Computed values

TiNb6Ge (Amm2)
functional: PBEsol
energy of formation: -0.12 eV per atom

CrNbCN (P4/mmm)
functional: AM05
remark: doubtful: it includes the strain energy of another functional's geometry
energy of formation: -0.48 eV per atom

Ca4Al4P4CN3 (I4mm)
functional: LDA
remark: doubtful: it includes the strain energy of another functional's geometry
energy of formation: -0.57 eV per atom

Ni2CuAl4 (R-3m)
functional: PBEsol
energy of formation: -0.48 eV per atom

B2 InTe
functional: MS0
energy of formation: -0.02 eV per atom
measured: InTe (I4/mcm): formation enthalpy = -17.2 kcal/mol (298 K)

Ta4Mo2C3 (P3m1)
functional: LDA
remark: doubtful: it includes the strain energy of another functional's geometry
energy of formation: -0.48 eV per atom

VAu6Zn (P4/mmm)
functional: MACE-MPA-0 (machine-learned potential)
energy of formation: -0.01 eV per atom

RhNiAl2 (Fm-3m)
functional: RPA@r2SCAN
energy of formation: -0.79 eV per atom

KAg2PCl6 (R3)
functional: LDA
remark: doubtful: it includes the strain energy of another functional's geometry
energy of formation: -0.89 eV per atom

PoCl2 (Fm-3m)
functional: r2SCAN+SOC
remark: doubtful: it includes the strain energy of another functional's geometry
energy of formation: -0.52 eV per atom

LaPdAl (Pnma)
functional: PET-OMat-S (machine-learned potential)
energy of formation: -0.81 eV per atom

Sr3Zn6Al3SiGe2 (C2)
functional: PET-OMat-S (machine-learned potential)
energy of formation: -0.35 eV per atom